DFT results

Compound	Symmetry	System	Functional	Remark	Result
monoclinic Sn$_3$N$_2$P$_2$	P2$_1$/m, monoclinic	-	DFT (PBEsol)	-	density of states within about 0.4 eV of the Fermi energy 0.070 states/eV per atom; polycrystalline shear modulus in the Voigt-Reuss-Hill approximation 33.26 GPa; polycrystalline Young's modulus (Hill) 83.28 GPa
hexagonal CuSe	-	+3% biaxial strain in the (0001) plane	PBE+D4	-	density of states within about 0.4 eV of the Fermi energy 0.405 states/eV per atom
monoclinic Pt$_3$Ir$_5$Si$_8$	Cm, monoclinic	on the lattice of Pt3Ni5Si8	DFT (PBE)	-	density of states within about 0.4 eV of the Fermi energy 0.201 states/eV per atom
trigonal TiTaW$_2$	P$\bar{3}$m1, trigonal	-	DFT (PBE)	-	density of states within about 0.4 eV of the Fermi energy 0.995 states/eV per atom
o-Ni$_4$B$_3$	-	-	DFT (PBEsol)	-	density of states within about 0.4 eV of the Fermi energy 0.342 states/eV per atom
cubic GeTe	Fm-3m	-3% biaxial strain in the (001) plane	DFT (PBEsol)	-	density of states within about 0.4 eV of the Fermi energy 0.174 states/eV per atom; mean in-plane stress σ$_∥$ (positive = tensile) -5.724 GPa
monoclinic Ge$_5$Si$_6$	C2/c, monoclinic	at 6 GPa	DFT (PBE)	-	density of states within about 0.4 eV of the Fermi energy 0.386 states/eV per atom
tetragonal In$_5$Bi$_3$	I4/mcm, tetragonal	-	rSCAN	-	density of states within about 0.4 eV of the Fermi energy 0.478 states/eV per atom
trigonal NbW$_2$MoS$_8$	P3m1, trigonal	-	rVV10	doubtful	density of states within about 0.4 eV of the Fermi energy 0.188 states/eV per atom
hexagonal Ti$_3$C$_2$Si	P6$_3$/mmc, hexagonal	+1.6% biaxial strain in the (0001) plane, other dimensions held	DFT (PBEsol)	-	density of states within about 0.4 eV of the Fermi energy 0.310 states/eV per atom; elastic strain energy 8.588 meV per atom; mean in-plane stress σ$_∥$ (positive = tensile) 7.217 GPa
orthorhombic Hf$_2$TiNbN$_4$	Pmn2$_1$, orthorhombic	+2% biaxial strain in the (001) plane, other dimensions held	rSCAN	-	density of states within about 0.4 eV of the Fermi energy 0.361 states/eV per atom; elastic strain energy 17.97 meV per atom; mean in-plane stress σ$_∥$ (positive = tensile) 13.24 GPa
hexagonal MgCo$_6$P$_4$	P$\bar{6}$m2, hexagonal	+1% uniaxial strain along [0001]	DFT (PBEsol)	-	density of states within about 0.4 eV of the Fermi energy 0.572 states/eV per atom; elastic strain energy 0.834 meV per atom; longitudinal stress in uniaxial tension (+) or compression (−) 2.202 GPa